Simulation summary

[DFT (r2SCAN)] Ga2 Mg3 in Immm: mean Bader charge (Mg) = 1.48 e, mean Bader charge (Ga) = -2.22 e
[DFT (r2SCAN)] Co1 Pd6 V1 in P4/mmm: mean Bader charge (V) = 1.31 e, mean Bader charge (Co) = 0.54 e, mean Bader charge (Pd) = -0.31 e
[r2SCAN+rVV10] Ge3 Pd1 Te4 in Imm2: mean Bader charge (Pd) = -0.09 e, mean Bader charge (Ge) = 0.38 e, mean Bader charge (Te) = -0.26 e
[DFT (r2SCAN)] Ag1 O6 Ta1 W1 in P3̄1c: mean Bader charge (Ag) = 0.83 e, mean Bader charge (Ta) = 3.00 e, mean Bader charge (W) = 3.11 e, mean Bader charge (O) = -1.16 e
[r2SCAN+rVV10] SiSe2 in P21/c: mean Bader charge (Si) = 2.21 e, mean Bader charge (Se) = -1.11 e
[DFT (r2SCAN)] Al1 Tb1 in Pbcm: mean Bader charge (Tb) = 1.16 e, mean Bader charge (Al) = -1.16 e
[DFT (r2SCAN)] Si1 Ta1 W1 in Pnma: mean Bader charge (Ta) = 1.04 e, mean Bader charge (W) = -0.09 e, mean Bader charge (Si) = -0.95 e
[r2SCAN+rVV10] Sr2P7I in P213: mean Bader charge (Sr) = 1.52 e, mean Bader charge (P) = -0.33 e, mean Bader charge (I) = -0.72 e